Simulation summary

Calculations on a free pair of neutral cobalt and rubidium atoms (most stable electronic state found, E = 0 for the dissociated atoms) with scalar-relativistic LDA (remark: not checked against measurements) yield an interaction energy ΔE<sub>int</sub> at 2 Å of -0.726 eV, an interaction energy ΔE<sub>int</sub> at 2.2 Å of -1.180 eV and an interaction energy ΔE<sub>int</sub> at 2.4 Å of -1.458 eV. Calculations on the gas-phase reaction AlMe2(acac) → AlMe2 + acac (acac: acetylacetonato) with r2SCAN-D4//PBE0-D3(BJ) (remark: not checked against measurements) yield a DH_298 (bond dissociation enthalpy) of 562.4 kJ/mol. Calculations on the etch step (*NH)2(*O)SiF + H(g) → (*NH)(*O)SiHF + *NH• (H• breaking the Si-N back bond, from the Si side; NH in place of two of the site's O neighbours) on α-cristobalite SiO<sub>2</sub>(101) with 4.9 ≡Si-OH per nm² (one OH per surface Si bearing it) (A = 1.63 nm² per surface cell) with r2SCAN+rVV10 (remark: this method missed its lab check on barriers; semilocal DFT tends to lower or remove radicals' barriers) yield an intrinsic activation energy (relative to the adsorbed reactant) of 1.21 eV, a transition-state energy relative to the separated reactants of 1.12 eV and an overall barrier (largest rise from any state to a later one) of 1.21 eV. Calculations on dissociative electron attachment to gas-phase WOBr2 yielding WBr2⁻ + O with ωB97M-V//ωB97X-D3(BJ) (remark: not checked against measurements; a ground state's spin is unsure) yield a reaction threshold energy from thermochemistry at 0 K of 5.57 eV. Calculations on a free-standing 0.45 nm diameter [100] nanowire of TiAl (P4/mmm) (indices of the four-atom cell, 4 atoms per repeat, as Al2Ti2, 300 K, current along the wire) with PBEsol on rescaled r2SCAN geometries (remark: not checked against measurements) yield a G<sub>ball</sub> of 2.00 G₀, a ballistic conductance per unit cross-sectional area of 0.970 ×10¹⁵ S/m², a ballistic conductance per unit area relative to bulk of 1.08, a conductivity normalised by its bulk value at the same constant τ of 1.11 and a majority-spin ballistic conductance fraction G<sub>maj</sub>/(G<sub>maj</sub> + G<sub>min</sub>) of 0.0 %. With PBEsol on r2SCAN+rVV10 geometries, we obtain for perovskite (BaTiO<sub>3</sub>)_8 containing 7 substitutional Hf at Ti positions (one quasi-random cell, stress-free, space group Pm-3m, pseudocubic axes a ≤ b ≤ c) (remark: not checked against measurements) an average titanium Born charge along a of 6.23 e, an average Born effective charge of Ti along the b axis of 6.23 e, an average Born effective charge of Ti along the c axis of 6.23 e, an average oxygen Born charge along a of -2.93 e, an average Born effective charge of O along the b axis of -2.93 e and an average Born effective charge of O along the c axis of -2.93 e. With HSE06, we obtain for a carbon-on-aluminum substitution (C<sub>Al</sub>) in wurtzite aluminium nitride (No. 186) (most stable configuration of each charge state) (remark: not checked against measurements) a relaxation volume in charge state -1 with the Fermi level at the valence band maximum of -5.3 Å^3, a relaxation volume of the defect with charge -1, electron chemical potential at the CBM of -12.3 Å^3, a biaxial strain coefficient of the formation energy ((001) plane, tensile strain positive) in charge state -1, Fermi energy at the valence-band maximum of -21 meV/%, a strain derivative of the defect formation energy for uniaxial stress along [100] (tensile strain positive), charge state -1, E<sub>F</sub> at the VBM, minimum over defect orientations of -55 meV/% and a max. dE_f/dε over orientations (uniaxial stress ∥ [100], tensile ε > 0, q = -1, E<sub>F</sub> = E<sub>VBM</sub>) of 88 meV/%. With ωB97M-V//ωB97X-D3(BJ), we obtain for gaseous Mo(NtBu)2(NH2)2 (name: diamidobis(tert-butylimido)molybdenum) a N 2p weight in the hole orbital created by vertical ionization of 88 %, a C 2p weight in the hole orbital created by vertical ionization of 5 % and a hole-orbital RMS radius (vertical ionisation) of 2.3 angstrom.